| compound | system | functional | remark | result |
|---|---|---|---|---|
| hydrogen interstitial defect in amorphous In-Sn-Zn oxide of metal composition In:Sn:Zn = 1:1:1 | sample-averaged, Fermi level at the conduction band minimum (n-type limit), ½H2 reference | DFT (r2SCAN) | a learned potential made the glass; not checked against measurements | formation energy E^f[X^q] of the lowest-energy site, q = +1 -1.58 eV; formation energy at the energetically preferred site for net charge -1, taking only the hydride form for the -1 state 1.11 eV |
| hydrogen interstitial defect in amorphous In-Sn-Zn oxide of metal composition In:Sn:Zn = 4:1:1 | 150-atom model no. 4, E_F = E_CBM, chemical potential from ½H2 | hybrid DFT (HSE06) | a learned potential made the glass; not checked against measurements | formation energy E^f[X^q] of the lowest-energy site, q = +1 -1.44 eV; formation energy at the energetically preferred site for net charge -1, taking only the hydride form for the -1 state 1.31 eV |
| interstitial H in amorphous In2O3 (in cells of 150 atoms) | 150-atom model no. 5, E_F = E_CBM, chemical potential from ½H2 | DFT (r2SCAN) | a learned potential made the glass; not checked against measurements | formation energy E^f[X^q] of the lowest-energy site, q = +1 -1.66 eV; formation energy at the energetically preferred site for net charge -1, taking only the hydride form for the -1 state 1.70 eV |
| H_i in a-InGaSnZnO (In:Ga:Sn:Zn = 2:1:1:2) | 145-atom model no. 5, E_F = E_CBM, chemical potential from ½H2 | hybrid DFT (HSE06) | a learned potential made the glass; not checked against measurements | formation energy E^f[X^q] of the lowest-energy site, q = +1 -1.37 eV; formation energy at the energetically preferred site for net charge -1, taking only the hydride form for the -1 state 0.89 eV; lowest formation energy over all sites for a hydroxyl next to two trapped electrons at charge -1 -0.21 eV |